Formula	Space group	Theory	Result
TaCu	P4/nmm	DFT-r2SCAN	enthalpy of formation 0.06 eV/atom
Sr8N4S	F-43m	r2SCAN+rVV10	C11 46.3 GPa; C12 41.5 GPa; C44 20.2 GPa
Zn2MnPd2O8	C2/m	DFT-r2SCAN	out-of-plane hole effective mass (⊥ ab) 1.9 m₀; hole effective mass along a 6.7 m₀; hole effective mass along b 14 m₀
SrMg9Pd2	I4_1/amd	DFT-r2SCAN	Im ε_inter at ħω = 0.5 eV 126; Im ε_inter at ħω = 0.75 eV 62; Im ε_inter at ħω = 1 eV 37; Im ε_inter at ħω = 1.25 eV 24; Im ε_inter at ħω = 1.5 eV 17; Im ε_inter at ħω = 2 eV 9.9